First-principles data

clean W(110) surface, surface W atom (bonded to 10 W, and to 2 C of the adsorbate; 0.1 Å above the adsorbate-free surface's top heavy atom; one of 2 alike) beside intact adsorbed aniline, coverage 0.88 per nm²
functional: r2SCAN on r2SCAN+rVV10 geometries
ground-state partial charge on W from Bader analysis: 0.32 e
Bader charge on core-ionised W, counting the hole's positive charge: -0.29 e

monoclinic HfO2, V_Hf–W_Hf center, charge -2, atom: W with 7 O at 1.77 to 2.29 Å, part of the defect
functional: r2SCAN
ground-state q_Bader(W): 2.99 e

2H-WSe2 (P63/mmc, hexagonal), O_Se defect, 2H polytype, at the measured lattice, charge 0
functional: r2SCAN
average Bader charge of 3 W atoms 2.1 Å from the defect center: 1.28 e
net Bader charge of one selenium atom located 2.8 Å from the centre of the defect: -0.53 e
average Bader charge of 6 Se atoms 3.3 Å from the defect center: -0.55 e
average Bader charge of 3 W atoms 3.9 Å from the defect center: 1.10 e
average Bader charge of 5 Se atoms 4.2 Å from the defect center: -0.55 e

tungstenite (WS2) (P63/mmc, hexagonal), V_W–C_S center, 2H polytype, at the measured lattice, charge -2, atom: W with 1 C at 2.25 Å and 5 S at 2.37 to 2.49 Å, 2.2 Å from the defect
functional: r2SCAN
ground-state q_Bader(W): 1.44 e
Bader charge difference Δq of W (defective minus pristine crystal): 0.06 e

W(110)/a-HfO2/W(110) MIM structure with 6.2 added oxygen atoms per nm², W atom (bonded to 2 O at 2.14 to 2.23 Å and 6 W at 2.60 to 3.35 Å; in the electrode's outer plane) in a stack
functional: r2SCAN
remark: one small model of the interface; the stack has a lower, rebuilt form
Bader partial charge q of tungsten (ground state): 0.46 e

single W atom on free-standing ML 1H-WSe2 with a pair of nearest-neighbour vacant Se columns, where it lands
functional: r2SCAN+rVV10
QB(W): 0.27 e
μ_W (Hirshfeld): 0.00 μ_B
total spin moment of the cell: 0 μ_B
d_min(W-W): 2.46 Å
shortest W–Se interatomic distance: 2.71 Å

single interstitial W atom in a-W2C, relaxed from the largest voids, mean over sites
functional: r2SCAN
remark: a learned potential made the glass
Bader charge of W at the saddle point of the lowest-barrier hop: 0.74 e
Bader volume of W at the saddle point of the lowest-barrier hop: 14.2 Å³
m_W at the transition state (TS) of the lowest-barrier hop: 0.0 μ_B
distance from W to its nearest atom at the easiest hop's saddle: 2.06 Å

an extra W atom in amorphous Ta36Si14N50, relaxed from the largest voids, mean over sites
functional: r2SCAN
remark: a learned potential made the glass
Bader charge of W at the saddle point of the lowest-barrier hop: 1.11 e
Bader volume of W at the saddle point of the lowest-barrier hop: 15.6 Å³
m_W at the transition state (TS) of the lowest-barrier hop: 0.2 μ_B
distance from W to its nearest atom at the easiest hop's saddle: 2.00 Å